Task: estimate the DFT (LDA) result for GaLa₂Pd(110) (space group P4/mmm) (12.9 Å film) (remark: doubtful: it includes the strain energy of another functional's geometry).
Answer: γ_surf 0.97 J/m2

Task: estimate the r²SCAN+SOC result for ordered Ta₀.₈Nb₀.₂(001) (space group I4/m) (6.6 Å film) (remark: doubtful: it includes the strain energy of another functional's geometry).
Answer: γ_surf 2.89 J/m2

Q: What does PET-MAD-S 1.6 (machine-learned potential) give for ordered Hf₀.₄Zr₀.₆N(001) (space group I4/mmm) (11.3 Å film)?
A: The γ_surf is 1.39 J/m2.

Task: estimate the hybrid DFT (HSE06) result for Cu₂IrNi(110) (space group P4mm) (5.5 Å film) (remark: doubtful: it includes the strain energy of another functional's geometry).
Answer: γ_surf 2.09 J/m2

Q: What does hybrid DFT (HSE06) give for the (10-11) surface of Ta3In2Se6 (space group R32) (15.1 Å film) (remark: doubtful: it includes the strain energy of another functional's geometry)?
A: The γ_surf is 0.86 J/m2.

Task: estimate the SOGGA result for CuLaZr(100) (space group Cmcm) (10.1 Å film) (remark: doubtful: it includes the strain energy of another functional's geometry).
Answer: γ_surf 1.27 J/m2

Q: What does PET-OMat-S (machine-learned potential) give for the (11-20) surface of ZrTa2SiC4 (space group P3m1) (5.0 Å film)?
A: The γ_surf is 1.66 J/m2.

Q: What does hybrid DFT (HSE06) give for the (100) surface of BaGa2Al4 (space group Cmmm) (9.0 Å film) (remark: doubtful: it includes the strain energy of another functional's geometry)?
A: The γ_surf is 0.72 J/m2.

Q: What does hybrid DFT (HSE06) give for Ba₃Mg₂(101) (space group P4/mmm) (12.6 Å film) (remark: doubtful: it includes the strain energy of another functional's geometry)?
A: The γ_surf is 0.45 J/m2.

Q: What does MS-PBEl give for H-phase AlNTi₂(101̄0) (12.8 Å film) (remark: doubtful: it includes the strain energy of another functional's geometry)?
A: The γ_surf is 2.71 J/m2.

Q: What does DFT (PBEsol) give for the (10-10) surface of Ti3Ir2NiGa3 (space group P-62m) (18.4 Å film)?
A: The γ_surf is 2.58 J/m2.

Q: What does PET-OMat-S (machine-learned potential) give for Br₆Cs₂Mn(110) (space group Fm3̄m) (11.2 Å film)?
A: The γ_surf is 0.06 J/m2.

Q: What does PET-OMAD-S (machine-learned potential) give for the (11-20) surface of Hf2Te3 (space group R-3) (10.3 Å film)?
A: The γ_surf is 0.64 J/m2.

Task: estimate the OFR2 result for ordered Sn₀.₅Ge₀.₅Te(100) (space group Fdd2) (19.4 Å film) (remark: doubtful: it includes the strain energy of another functional's geometry).
Answer: γ_surf 0.38 J/m2

Task: estimate the hybrid DFT (HSE06) result for the (001) surface of ScPd4Au5 (space group P-1) (6.1 Å film) (remark: doubtful: it includes the strain energy of another functional's geometry).
Answer: γ_surf 1.21 J/m2

Task: estimate the DFT (PBEsol) result for Cd₃S₃TeZn(112̄0) (space group P3m1) (6.2 Å film).
Answer: γ_surf 0.27 J/m2

Q: What does PET-OMat-S (machine-learned potential) give for Co₅Ru₂(101̄1) (space group R3̄m) (11.0 Å film)?
A: The γ_surf is 2.27 J/m2.

Task: estimate the r²SCAN+SOC result for the (010) surface of Sc2AgGa2 (space group C2/m) (6.3 Å film) (remark: doubtful: it includes the strain energy of another functional's geometry).
Answer: γ_surf 1.53 J/m2

Q: What does DFT (r2SCAN) give for the (11-20) surface of TiZnGa (space group P-6m2) (12.5 Å film)?
A: The γ_surf is 1.55 J/m2.

Q: What does DFT (PBEsol) give for Cu₂O₄ScY(112̄0) (space group P3̄m1) (8.4 Å film)?
A: The γ_surf is 0.96 J/m2.

Task: estimate the PET-OMat-S (machine-learned potential) result for GaIrSc(001) (space group Pnma) (7.5 Å film).
Answer: γ_surf 1.65 J/m2

Task: estimate the HISS result for BaCuSe₃Y(010) (space group P2₁/m) (4.1 Å film) (remark: doubtful: it includes the strain energy of another functional's geometry).
Answer: γ_surf 0.53 J/m2

Q: What does PET-MAD-S 1.6 (machine-learned potential) give for Ag₃Cu₂(110) (space group P4mm) (6.1 Å film)?
A: The γ_surf is 1.20 J/m2.

Q: What does hybrid DFT (HSE06) give for the (001) surface of Pb2SeTe (space group I41/amd) (9.4 Å film)?
A: The γ_surf is 0.23 J/m2.